DFT results

Calculations on the (010) surface of Cu2CdSiSe3S (space group Cm) (ending in Cu over Se) with DFT-r2SCAN yield a surface energy σ of 0.54 J m⁻².

Calculations on the (111) surface of tetragonal HfNi₂Pt intermetallic (space group P4/mmm) (HfNi₂Pt termination above HfNi₂Pt) with DFT-r2SCAN yield a work function φ of 4.82 eV.